Ti3MoS8 (space group P-6m2), uniaxially strained by +2.4% along [11-20] by PBE+D3(BJ) (remark: doubtful) -> density of electronic states g(E) within roughly 0.4 eV on either side of the Fermi level 0.277 states/eV per atom